Simulation summary

compound	symmetry	system	method	remark	result
amorphous InGaZnO4	-	O atom (bonded to 1 In, 1 Ga and 1 Zn; to 2 In, 1 Ga and 1 Zn without the defect; 3.12 Å from the defect) at an O vacancy (charge 0; the missing O was bonded to 2 In, 1 Ga and 1 Zn; nearest metals In at 1.9 Å, Zn at 2.0 Å, Ga at 2.0 Å, In at 2.1 Å and Zn at 3.3 Å)	r2SCAN meta-GGA	such values missed their lab check; a learned potential made the glass	¹⁷O C_Q 4.65 MHz; η<sub>Q</sub> 0.52
clean Ru(0001) surface	-	(cyclopentadienyl)tris(dimethylamido)hafnium adsorbed on a full inhibitor layer of benzenethiol (bound by PhSH → C6H5* + S* + ½ H2; 1.9 per nm²), less one molecule per cell,, 1.57 nm² cell	rev-vdW-DF2//r²SCAN+rVV10	not checked against measurements	adsorption energy for molecular (undissociated) adsorption, negative if favorable -1.83 eV
Pbcn Hf<sub>0.5</sub>Zr<sub>0.5</sub>O<sub>2</sub> (101) slab in vacuum (3 cation layers)	-	indexed on a 4.9 × 5.7 × 5.2 Å cell, Hf and Zr in alternate planes, bare	HSE06 on r²SCAN+rVV10 geometries	not checked against measurements; the film left that phase as it relaxed, and what it became depends on the search; the k-mesh can miss a band edge	surface ionization potential on the side where the vacuum level lies higher 7.70 eV; ionization potential (IP) at the face with the lower vacuum level 7.71 eV; electron affinity (E<sub>vac</sub> − E<sub>C</sub>), higher-E<sub>vac</sub> face 2.29 eV; E<sub>vac</sub> − E<sub>CBM</sub> on the side where the vacuum level is lower 2.29 eV; computed energy gap (counting any surface states) 5.42 eV
the aqueous cleavage of the Si-O bond of Si(CH3)(OH)2-OSiH3 (a cluster model of a low-k organosilicate) by NH2O⁻	-	3 further explicit waters, etchant at 1 mol/L, associative path	ωB97M-V/C-PCM//B3LYP-D4	this method missed its lab check	overall free-energy barrier ΔG‡ (25 °C, largest climb from the reactants or any earlier minimum) 58.0 kJ mol⁻¹; lg(k/s⁻¹) per bond from Eyring theory at 25 °C and c(etchant) = 1 mol/L 2.6
freestanding HfO<sub>2</sub> membrane with (001) faces and 8 cation layers, derived from the monoclinic P21/c polymorph	-	with 2 H2O taken up on each face per 26 Å² cell	r²SCAN+rVV10	not checked against measurements	cation-plane spacing d(1–2), numbered from the outermost plane, mean of top and bottom 2.617 Å; cation-plane spacing d(2–3), numbered from the outermost plane, mean of top and bottom 2.593 Å; cation-plane spacing d(3–4), numbered from the outermost plane, mean of top and bottom 2.594 Å; cation-plane spacing d(4–5), numbered from the outermost plane, mean of top and bottom 2.593 Å
gas-phase formation of BCl<sub>2</sub>OCHO and HCl from BCl<sub>3</sub> and HCOOH by protonolysis	-	-	PBE0-D3(BJ)//ωB97X-D3(BJ)	the same calculation in ωB97M-V missed its lab check on activation energies; the saddle lies below the separated products	activation enthalpy at 298 K relative to the separated reactants on the singlet surface -14.9 kJ mol⁻¹
2H-MoSe<sub>2</sub> (space group P63/mmc) doped with 2.0×10²¹ cm⁻³ arsenic occupying 6.25% of the selenium sites	-	bulk layered crystal, periodic array of neutral dopants, at the undoped r2SCAN+rVV10 lattice, no spin-orbit coupling	LAK on r²SCAN+rVV10 geometries	the same calculation in HSE06 missed its lab check; the sampled k-points may miss some valleys	optical (conductivity) effective mass of holes 1.12 m_e; bare free-carrier plasmon energy 1.57 eV
amorphous 1:1:2 indium-gallium-zinc oxide	-	Zn atom (bonded to 4 O at 1.91 to 2.08 Å), defect-free, quenched sample 4	r²SCAN with semicore states	such values missed their lab check; a learned potential made the glass; the sign means little, as η is near 1	electric quadrupole interaction constant C_Q(⁶⁷Zn) -26.1 MHz
iridium	Fm-3m, #225	freestanding 1.11-nm-thick (111)-oriented thin film, 5 atomic layers, with 7.8 N atoms/nm² adsorbed in an ordered layer on the top face	r2SCAN meta-GGA	not checked against measurements; the adsorbed layer is unstable against desorbing as molecules	E<sub>ads</sub> per N atom (vs. ½ N<sub>2</sub>, negative = exothermic, ZPE excluded) 0.24 eV
amorphous 5:1:3 indium-gallium-zinc oxide	-	O atom (bonded to 3 In and 1 Zn at 2.10 to 2.14 Å), defect-free, quenched sample 4	r2SCAN meta-GGA	such values missed their lab check; a learned potential made the glass	¹⁷O C_Q -2.95 MHz; η<sub>Q</sub> 0.56
stannite Cu<sub>2</sub>ZnGeTe<sub>4</sub>	-	r2SCAN structure	r²SCAN with spin–orbit coupling	without dispersion, so weakly bound layers or chains may lie too far apart; its Fermi surface is small, so slight doping could change this greatly; it has a gap, or nearly one, in some functional, so may be no metal	ballistic conductance per unit area across the (001) plane 0.0193 ×10¹⁵ S/m²; ballistic conductance per unit area across the (100) plane 0.0206 ×10¹⁵ S/m²; ballistic conductance per unit area across the (110) plane 0.0222 ×10¹⁵ S/m²; ballistic conductance per unit area across the (101) plane 0.0219 ×10¹⁵ S/m²; ballistic conductance per unit area across the (111) plane 0.0230 ×10¹⁵ S/m²
the gas-phase dissociative ionization e⁻ + IrOBr3 → IrBr3⁺ + O + 2 e⁻	-	-	CCSD(T)//ωB97X-D3(BJ)	not checked against measurements; some of this molecule's thresholds have a large triples correction; a ground state's spin is unsure	0 K thermochemical limit for the reaction 13.25 eV